Calculated properties

formula; space group; system; functional; remark; highest-frequency Γ mode without LO–TO splitting [cm⁻¹]
monoclinic SrV2O6; C2/m; -; DFT-PBEsol; without LO-TO splitting; 1003
orthorhombic PbCd3Se3Te; Pmm2; -1.5% biaxial strain in the (010) plane; DFT-PBEsol; without LO-TO splitting; 184
Cu3Au-type PdCu3; -; at 3 GPa; hybrid DFT (HSE06); without LO-TO splitting; 238
hexagonal TaPtGa; P63/mmc; -; DFT (LDA); without LO-TO splitting; 245
monoclinic TiSnS2Se2; Pm; at 2 GPa; rVV10; without LO-TO splitting; 317
MoTiSiGe3; C2; -; PET-MAD-S 1.6 (machine-learned potential); without LO-TO splitting; 337
hexagonal W3Te4; P63/m; +1.5% uniaxial strain along [1-100]; PET-OMat-S (machine-learned potential); without LO-TO splitting; 200
cubic CaAlF6; Fm-3m; +1.5% uniaxial strain along [111]; DFT-PBEsol; without LO-TO splitting; 581